DFT results

DFT (LDA) gives the (010) face of Li₃Zn₂SbO₆ in C2/m (film thickness 9.0 Å) an electron affinity of 3.47 eV.